First-principles data

PaAs<sub>2</sub> in P4/nmm; r2SCAN; resistivity times mean free path along worst axis 77.8 ×10⁻¹⁶ Ω m²
BaRuSi in Cmcm; r²SCAN+rVV10; resistivity times mean free path along worst axis 39.9 ×10⁻¹⁶ Ω m²; spin polarisation of current 24 %
YCoAl in P-62m; r2SCAN; resistivity times mean free path along worst axis 50.3 ×10⁻¹⁶ Ω m²
Y<sub>4</sub>Rh in Pm; r2SCAN; resistivity times mean free path along worst axis 58.4 ×10⁻¹⁶ Ω m²; spin polarisation of current -14 %